Calculated properties

Calculations on CsRbKCu3AsP (R3m) (1 + 1 superlattice) with HSE yield an energy of formation of -0.35 eV/atom.
Calculations on IrGeP (Pmn2_1) with WC yield a volume of 15.8 Å³/atom.